1. orthorhombic As1 Bi1 Ca2 O6 [Cmc2₁]: DFT (r2SCAN) centre of the most intense infrared absorption band 335 cm-1, absolute infrared intensity of the most intense band 891 km/mol, sum of IR intensities 6196 km/mol, highest polar LO phonon frequency 854 cm-1
2. RhS2O6F2 [P-1]: r2SCAN+rVV10 and HSE06 centre of the most intense infrared absorption band 1136 cm-1, absolute infrared intensity of the most intense band 2347 km/mol, sum of IR intensities 6096 km/mol, highest polar LO phonon frequency 1351 cm-1
3. TlCoCl3 [P63/mmc]: r2SCAN+U and HSE06 centre of the most intense infrared absorption band 157 cm-1, absolute infrared intensity of the most intense band 274 km/mol, sum of IR intensities 732 km/mol, highest polar LO phonon frequency 279 cm-1
4. double perovskite Sr₂SmSbO₆: DFT (r2SCAN) centre of the most intense infrared absorption band 353 cm-1, absolute infrared intensity of the most intense band 979 km/mol, sum of IR intensities 7870 km/mol, highest polar LO phonon frequency 701 cm-1
5. orthorhombic Ba₂MoO₅ (barium molybdenum oxide) [Pna2₁]: DFT (r2SCAN) centre of the most intense infrared absorption band 576 cm-1, absolute infrared intensity of the most intense band 1115 km/mol, sum of IR intensities 7770 km/mol, highest polar LO phonon frequency 833 cm-1
6. rhombohedral SrSnO₃ (strontium tin oxide) [R3̄]: DFT (r2SCAN) centre of the most intense infrared absorption band 423 cm-1, absolute infrared intensity of the most intense band 1124 km/mol, sum of IR intensities 3123 km/mol, highest polar LO phonon frequency 624 cm-1
7. orthorhombic SrMg₂VF₈ (strontium magnesium vanadium fluoride) [Cmmm]: r2SCAN+U and HSE06 centre of the most intense infrared absorption band 495 cm-1, absolute infrared intensity of the most intense band 805 km/mol, sum of IR intensities 3019 km/mol, highest polar LO phonon frequency 622 cm-1
8. Mg30CdZnO32 [P4/mmm]: DFT (r2SCAN) centre of the most intense infrared absorption band 385 cm-1, absolute infrared intensity of the most intense band 19232 km/mol, sum of IR intensities 38351 km/mol, highest polar LO phonon frequency 713 cm-1
9. LiGaSi2O6 [C2/c]: DFT (r2SCAN) centre of the most intense infrared absorption band 858 cm-1, absolute infrared intensity of the most intense band 1301 km/mol, sum of IR intensities 7514 km/mol, highest polar LO phonon frequency 1194 cm-1
10. monoclinic Ca1 H6 N3 Rb1 [C2/c]: DFT (r2SCAN) centre of the most intense infrared absorption band 237 cm-1, absolute infrared intensity of the most intense band 407 km/mol, sum of IR intensities 2493 km/mol, highest polar LO phonon frequency 3493 cm-1
11. MnSiN2 [Pna21]: r2SCAN and HSE06 centre of the most intense infrared absorption band 708 cm-1, absolute infrared intensity of the most intense band 588 km/mol, sum of IR intensities 4359 km/mol, highest polar LO phonon frequency 1002 cm-1
12. monoclinic TlAlBr₄ (thallium aluminum bromide) [P2/c]: r2SCAN+rVV10 and r2SCAN centre of the most intense infrared absorption band 383 cm-1, absolute infrared intensity of the most intense band 204 km/mol, sum of IR intensities 892 km/mol, highest polar LO phonon frequency 425 cm-1